DFT results

diamond cubic Si in Fd-3m, Bi on Si's site next to interstitial C, charge +1, Cs symmetry, local vibrational mode: the 3rd highest of 3, mostly of atoms other than the defect's C | DFT-r2SCAN | harmonic wavenumber: 534 cm-1 | harmonic wavenumber (64-site cell, one k-point): 543 cm-1